Computed values

crystal	space group	method	result
tetragonal CsCd4As3 (cesium cadmium arsenide)	P4/mmm, #123	r²SCAN	compression modulus 30 GPa
MgFeCrO4	Imma	r²SCAN+U	net magnetization 0.29 μ_B/atom